Computed values

We ran DFT-r2SCAN on a Mn_Ge center in zinc blende GeSi in F4̄3m, cubic and found that its closest manganese–silicon distance, charge state -2 is 2.35 Å and its Mn displacement from the ideal lattice site, charge state -2 is 0.14 Å.